[SevenNet-l3i5 (machine-learned potential)] Ca₄HgPb₂ [R3̄m, #166] (remark: without LO-TO splitting): top zone-centre optical mode = 145 1/cm
[PET-MAD-S 1.6 (machine-learned potential)] ScNi2 [Fd-3m] (remark: without LO-TO splitting): top zone-centre optical mode = 331 1/cm